SnCa2SrTe4 [Fmm2]
functional: r²SCAN
calculated band gap: 1.24 eV

Sm2Pr3Ge3 [P63/mcm], (10-11)-oriented surface
functional: PBEsol
specific surface energy: 1.09 J/m²

CaV2O4 [I41/amd]
functional: HSE06
calculated band gap: 2.57 eV
experimental value: CaV2O4 (calcium ferrite type, Pnma): optical gap 0.07 eV (polycrystal, optical conductivity)

defect spinel Ti3Zn2O8
functional: r²SCAN
compression modulus: 140 GPa

FePtSi [Pnma], neutral Fe vacancy, Fe-rich
functional: r²SCAN
defect formation energy: 0.37 eV

GaCu4 [I4/m], (121)-oriented surface, slab: large
functional: r²SCAN
energy of hydrogen adsorption with the regularized-restored SCAN (r²SCAN) functional: -0.40 eV
energy of sulfur adsorption with the regularized-restored SCAN (r²SCAN) functional: -1.28 eV
r2SCAN adsorption energy of H relative to that of S: 0.88 eV

AgPd3 [P63/mmc]
functional: r²SCAN
remark: the magnetic order is undecided
net magnetization: 0.16 μB per atom

Cd5Mg2Sb2Te4 [C2/c]
functional: r2SCAN+rVV10
net magnetization: 0.00 μB per atom

RhNi2V5 [P-4m2]
functional: r²SCAN
net magnetization: 0.39 μB per atom

Ru3Al2Te [P4/nmm]
functional: r²SCAN
remark: the magnetic order is undecided
net magnetization: 0.15 μB per atom

Al4Co2LaCa [P21/m]
functional: PBEsol
E_form: -0.42 eV/atom

Pb2Rb2O3 [I213]
functional: r²SCAN
E_form: -1.40 eV/atom

C12As4N12BrF31 [P1]
functional: HSE06+D3
calculated band gap: 5.19 eV

Ru2TaSc [Fm-3m]
functional: r²SCAN
calculated density: 11.22 g/cm^3
decomposition energy ΔE_d (compound minus competing phases): -58 meV atom⁻¹
cohesive energy (E_coh): 6.82 eV/atom
density of states at the Fermi level: 0.10 per eV per atom

Ta5W17GaTe [I4mm]
functional: r²SCAN
E_form: -0.04 eV/atom

ZnCu2Pd2 [R3m]
functional: HSE06+D3
net magnetization: 0.00 μB per atom

TiHgO3 [C2/m]
functional: HSEsol
E_form: -2.09 eV/atom

LiGdAg3Ir3(SO4)8 [P-1], (100) surface
functional: r²SCAN
specific surface energy: 0.63 J/m²

W2AlCsO8 [R-3m]
functional: DD-r2SCANH with spin-orbit coupling
calculated band gap: 8.24 eV

B2 RhLu
functional: r²SCAN
modulus of rigidity: 56 GPa
E-modulus: 148 GPa

TiRh3Al2 [P4/nmm]
functional: r2SCAN-L
calculated density: 8.16 g/cm^3

BaPt2Sn [P63/mmc]
functional: r²SCAN
compression modulus: 71 GPa

CdS [P42/mnm]
functional: r²SCAN
shallow-donor binding energy in the hydrogenic effective-mass approximation: 35.5 meV
a_B* of a hydrogen-like donor: 23.7 angstrom
static dielectric constant for point-charge screening: 8.5

Mo16N21 [P-62m], (0001) surface, slab: large
functional: r²SCAN
energy of fluorine adsorption with the regularized-restored SCAN (r²SCAN) functional: -1.97 eV

ZrPd2 [I4/mmm], (112) surface
functional: r²SCAN
specific surface energy: 1.73 J/m²

TaHfBa2O6 [P63/mmc]
functional: r²SCAN
modulus of rigidity: 85 GPa
E-modulus: 216 GPa

InSc3Cu3Ba3O12 [I222]
functional: r2SCAN+U
modulus of rigidity: 66 GPa
E-modulus: 170 GPa

YKTe2 [R-3m]
functional: the study of doping limits (r2SCAN+rVV10, against HSE06's band edges)
E_F − E_V at the p-type doping limit: -0.32 eV
E_C − E_F at the n-type doping limit: -0.77 eV

KTl3Bi2O8B2 [P1]
functional: r²SCAN
calculated density: 7.00 g/cm^3
decomposition energy ΔE_d (compound minus competing phases): 56 meV atom⁻¹
cohesive energy (E_coh): 4.52 eV/atom

SnMg2GeAs4 [I-42m]
functional: HSE06+D3
V/N: 24.9 Å³/atom

Al8Zn16La5Ba2Na [P4/mmm]
functional: r2SCAN+rVV10
calculated band gap: 0.00 eV

Ni26Bi15S16 [Pm]
functional: r²SCAN
calculated density: 8.39 g/cm^3
decomposition energy ΔE_d (compound minus competing phases): 31 meV atom⁻¹
cohesive energy (E_coh): 3.83 eV/atom
density of states at the Fermi level: 0.33 per eV per atom